When Mg3Au on top of amorphous SiO2 is calculated with r2SCAN (remark: a learned potential made the glass), the EWF is 3.35 eV and the work function of the separated electrode is 3.45 eV.

When Co3Lu on amorphous SiO2 is calculated with r2SCAN (remark: a learned potential made the glass), the EWF is 3.56 eV, the work function of the separated electrode is 3.08 eV and the unrelaxed interfacial separation energy per unit area is 1.93 J m⁻².

When Ag on top of amorphous HfO2 is calculated with r2SCAN (remark: a learned potential made the glass; this method failed a lab check: effective work function on HfO₂), the EWF is 4.00 eV.

When Fe3Hf on top of amorphous Al2O3 is calculated with r2SCAN (remark: a learned potential made the glass; this method failed a lab check: effective work function on HfO₂), the EWF is 3.91 eV.

We ran r2SCAN on Ga3Ir on amorphous ZrO2 (remark: a learned potential made the glass; this method failed a lab check: effective work function on HfO₂) and found that its EWF is 3.78 eV.

When Mo3Lu on top of amorphous ZrO2 is calculated with r2SCAN (remark: a learned potential made the glass; this method failed a lab check: effective work function on HfO₂), the EWF is 3.73 eV.

When NbTi on top of amorphous SiO2 is calculated with r2SCAN (remark: a learned potential made the glass), the EWF is 3.93 eV, the work function of the separated electrode is 3.62 eV and the unrelaxed interfacial separation energy per unit area is 2.97 J m⁻².

When Zr3W on amorphous Al2O3 is calculated with r2SCAN (remark: a learned potential made the glass; this method failed a lab check: effective work function on HfO₂), the EWF is 3.53 eV.

We ran r2SCAN on Ta3Ca on top of amorphous SiO2 (remark: a learned potential made the glass) and found that its EWF is 3.10 eV, its work function of the separated electrode is 2.65 eV and its unrelaxed interfacial separation energy per unit area is 2.18 J m⁻².

When AuTi on top of amorphous SiO2 is calculated with r2SCAN (remark: a learned potential made the glass), the EWF is 4.13 eV, the work function of the separated electrode is 4.07 eV and the unrelaxed interfacial separation energy per unit area is 0.934 J m⁻².

We ran r2SCAN on FeHf on amorphous SiO2 (remark: a learned potential made the glass) and found that its EWF is 3.60 eV, its work function of the separated electrode is 3.36 eV and its unrelaxed interfacial separation energy per unit area is 2.62 J m⁻².

When HfTa on amorphous ZrO2 is calculated with r2SCAN (remark: a learned potential made the glass; this method failed a lab check: effective work function on HfO₂), the EWF is 3.69 eV.

When Be3Pt on amorphous HfO2 is calculated with r2SCAN (remark: a learned potential made the glass; this method failed a lab check: effective work function on HfO₂), the EWF is 3.69 eV.

We ran r2SCAN on Zn on top of amorphous HfO2 (remark: a learned potential made the glass; this method failed a lab check: effective work function on HfO₂) and found that its EWF is 3.87 eV.

We ran r2SCAN on FeTi on amorphous ZrO2 (remark: a learned potential made the glass; this method failed a lab check: effective work function on HfO₂) and found that its EWF is 3.77 eV.

When Nb3Cu on top of amorphous ZrO2 is calculated with r2SCAN (remark: a learned potential made the glass; this method failed a lab check: effective work function on HfO₂), the EWF is 3.94 eV.